Calculated properties

Sr$_{2}$La$_{2}$Ag$_{2}$SeS$_{5}$ (Cm); r²SCAN; density: 4.894 g/cm³; mean distance to the nearest neighbour: 2.799 Å; lattice constant a: 18.09 Å; lattice constant b: 4.128 Å; lattice constant c: 8.513 Å; β of the conventional cell: 104.2 °
MgY$_{2}$SiO$_{6}$ (I4/m); r²SCAN; density: 5.332 g/cm³; mean distance to the nearest neighbour: 1.905 Å; lattice constant a: 5.221 Å; lattice constant c: 7.454 Å; mean distance from the Y site to its 12 nearest neighbours: 2.634 Å
BaSrCd$_{4}$Ag$_{2}$Zn$_{2}$ (Amm2); GGA-PBEsol; density: 7.104 g/cm³; mean distance to the nearest neighbour: 2.820 Å; lattice constant a: 6.327 Å; lattice constant b: 6.336 Å; lattice constant c: 11.91 Å; mean distance from Ba to its 16 nearest neighbours: 3.578 Å
Mo$_{3}$C$_{2}$P (R32); r²SCAN; density: 8.029 g/cm³; mean distance to the nearest neighbour: 2.245 Å; lattice constant a: 5.275 Å; lattice constant c: 8.826 Å; mean distance from P to its 6 nearest neighbours: 2.331 Å; mean distance from C to its 6 nearest neighbours: 2.276 Å
MgCdHg$_{3}$O$_{5}$ (P1); r²SCAN; density: 8.571 g/cm³; lattice constant a: 5.311 Å; lattice constant c: 6.250 Å; mean distance from Cd to its 4 nearest neighbours: 2.191 Å; mean distance from Hg to its 4 nearest neighbours: 2.331 Å
Rb$_{2}$ZrClI$_{3}$Br$_{2}$ (Cm); HSE; density: 3.772 g/cm³; mean distance to the nearest neighbour: 2.858 Å; lattice constant a: 10.92 Å; lattice constant b: 11.76 Å; lattice constant c: 7.797 Å; β of the conventional cell: 132.5 °
CaGaAlS$_{4}$ (P4/nbm); r²SCAN; density: 2.843 g/cm³; mean distance to the nearest neighbour: 2.369 Å; lattice constant a: 7.218 Å; lattice constant c: 5.941 Å; mean distance from the Ca site to its 8 nearest neighbours: 3.047 Å
ZrAuAl (P63mc); r²SCAN; density: 9.296 g/cm³; mean distance to the nearest neighbour: 2.681 Å; lattice constant a: 4.405 Å; lattice constant c: 6.701 Å; mean distance from the Al site to its 10 nearest neighbours: 2.889 Å
Ga$_{2}$TeS$_{4}$ (C2/m); r2SCAN+D3(BJ); density: 3.994 g/cm³; mean distance to the nearest neighbour: 2.317 Å; lattice constant a: 11.88 Å; lattice constant b: 3.725 Å; lattice constant c: 9.113 Å; β of the conventional cell: 125.4 °
Mg3Hg3S4Se2 (P3m1); r²SCAN; density: 5.222 g/cm³; mean distance to the nearest neighbour: 2.526 Å; lattice constant a: 4.167 Å; lattice constant c: 20.32 Å; mean distance from the Mg site to its 4 nearest neighbours: 2.498 Å
Cs$_{3}$Au$_{2}$Cl$_{2}$Br$_{3}$ (I4/mmm); r²SCAN; density: 4.916 g/cm³; mean distance to the nearest neighbour: 3.020 Å; lattice constant a: 5.091 Å; lattice constant c: 28.75 Å; mean distance from Au to its 5 nearest neighbours: 2.734 Å
Be$_{3}$CdZn$_{2}$Se$_{6}$ (P3m1); r²SCAN; density: 4.941 g/cm³; mean distance to the nearest neighbour: 2.322 Å; lattice constant a: 3.857 Å; lattice constant c: 19.41 Å; mean distance from the Se site to its 4 nearest neighbours: 2.390 Å
BeZn$_{3}$S$_{2}$TeSe (Amm2); r²SCAN; density: 4.696 g/cm³; mean distance to the nearest neighbour: 2.304 Å; lattice constant a: 3.921 Å; lattice constant b: 7.776 Å; lattice constant c: 11.04 Å; mean distance from Se to its 4 nearest neighbours: 2.424 Å
WNb (P2$_{1}$/m); r²SCAN; density: 13.70 g/cm³; mean distance to the nearest neighbour: 2.770 Å; lattice constant a: 2.786 Å; lattice constant b: 4.545 Å; lattice constant c: 5.376 Å; β of the conventional cell: 99.82 °
V$_{5}$FeRu$_{2}$ (Cmmm); r²SCAN; density: 8.323 g/cm³; mean distance to the nearest neighbour: 2.537 Å; lattice constant a: 5.894 Å; lattice constant b: 8.323 Å; lattice constant c: 4.170 Å; mean distance from Ru to its 8 nearest neighbours: 2.552 Å
BaCd2O3 (Immm); HSE; density: 7.301 g/cm³; mean distance to the nearest neighbour: 2.346 Å; lattice constant a: 3.456 Å; lattice constant b: 5.186 Å; lattice constant c: 10.41 Å; mean distance from the Cd site to its 6 nearest neighbours: 2.442 Å